At the HSE06 level, the Ba6Sr8Ni(11-20) surface in R-3, #148 (11.3 Å thick) (remark: doubtful: it includes the strain energy of another functional's geometry) shows a surface energy σ of 0.35 J m-2. According to PET-OMAD-S (machine-learned potential), the Ba2In2Bi2P(010) surface in C2/m, #12 (10.8 Å thick) has a surface energy σ of 0.58 J m-2. At the HSE06 level, the (110) surface of Hf2MnRh in Fm-3m (6.7 Å film) (remark: doubtful: it includes the strain energy of another functional's geometry) shows a surface energy σ of 1.64 J m-2. According to rev-vdW-DF2, the Mg2Sc3Pd4(0001) surface in P-3m1, #164 (8.7 Å thick) (remark: doubtful: it includes the strain energy of another functional's geometry) has a surface energy σ of 1.13 J m-2. According to r²SCAN+SOC, the ordered AlP0.8Sb0.2(010) surface in Cm, #8 (5.9 Å thick) (remark: doubtful: it includes the strain energy of another functional's geometry) has a surface energy σ of 0.95 J m-2. According to PBEsol, the TaAsO5(100) surface in P4/n, #85 (6.6 Å thick) has a surface energy σ of 0.94 J m-2. At the r2SCAN level, the (001) surface of CuWO4 in P21/c (7.9 Å film) (remark: not the ground state) shows a surface energy σ of 0.78 J m-2. At the PET-MAD-S 1.6 (machine-learned potential) level, the MgCd2S2Te(11-20) surface in P3m1, #156 (8.5 Å thick) shows a surface energy σ of 0.35 J m-2. At the PBEsol level, the (010) surface of Ti5V3C2N2 in Cm (10.2 Å film) shows a surface energy σ of 2.66 J m-2. According to HSE03, the Zn2Ga2Al3(100) surface in C2/m, #12 (11.4 Å thick) (remark: doubtful: it includes the strain energy of another functional's geometry) has a surface energy σ of 0.77 J m-2. According to LDA, the (100) surface of CaNiSi3 in I4mm (6.1 Å film) (remark: doubtful: it includes the strain energy of another functional's geometry) has a surface energy σ of 1.39 J m-2. At the HISS level, the In2GaAlTe4(100) surface in I-42m, #121 (4.1 Å thick) (remark: doubtful: it includes the strain energy of another functional's geometry) shows a surface energy σ of 0.21 J m-2.